Formula	Symmetry	Functional	Colour CIELAB (L*)	Colour CIELAB (a*)	Colour CIELAB (b*)	Colour CIELAB (C*)
tetragonal LaNi₂Zn₉	I4₁/amd	r2SCAN meta-GGA	83	-3	2	4
tetragonal Sc₄RuIr₃	I4/mmm	r2SCAN meta-GGA	76	7	17	18
CaAu11Al	C2/m	r2SCAN meta-GGA	85	0.00	13	13
tetragonal Sr₂Zn₄In₃Ge	P4̄m2	r2SCAN meta-GGA	80	0.00	4	4
tetragonal BaMg₂Si₂	P4/nmm	r2SCAN meta-GGA	73	1	-4	4
monoclinic K₃Y₂HfS₆	C2/m	r2SCAN meta-GGA	45	-4	-5	7
tetragonal Ca₂Ni₄SnAs₃	P4̄m2	r2SCAN meta-GGA	71	3	15	16
hexagonal Mg₃PtIn₃	P6₃/mmc	r2SCAN meta-GGA	88	0.00	-3	3
HfPd6Al5	Immm	r2SCAN meta-GGA	77	1	1	2
Ca2Pt9Al16	Immm	r2SCAN meta-GGA	77	6	10	12
tetragonal La₂Pd₃CuSi₄	P4̄m2	r2SCAN meta-GGA	74	3	5	6
HfPdAl2	P4/mmm	r2SCAN meta-GGA	78	1	4	4
hexagonal LuRhSn	P6̄2m	r2SCAN meta-GGA	74	-4	-1	4
hexagonal LaY₂Ag₆	P6/mmm	r2SCAN meta-GGA	84	0.00	14	14
Sr2Pd3Zn4Ga	P-4m2	r2SCAN meta-GGA	87	-1	9	9
orthorhombic La₂IrAgZn₄	Amm2	r2SCAN meta-GGA	79	0.00	3	3
orthorhombic Ag₆InBi	Pmm2	r2SCAN meta-GGA	86	1	6	6
tetragonal ScMgRh₅P₂	P4/mmm	r2SCAN meta-GGA	83	2	6	7
monoclinic PdTeSe₂	P2/c	r2SCAN meta-GGA	84	-2	4	4
V3Mo3B4	Amm2	r2SCAN meta-GGA	79	2	5	5
orthorhombic La₃Cu₉Ga₂	Immm	r2SCAN meta-GGA	82	1	6	6
tetragonal Ba₂In₇Si	P4̄m2	r2SCAN meta-GGA	81	1	-3	4
orthorhombic YCu₂Zn	Pnma	r2SCAN meta-GGA	79	4	0.00	4
orthorhombic ZrCuZn₂	Cmcm	r2SCAN meta-GGA	80	-2	1	2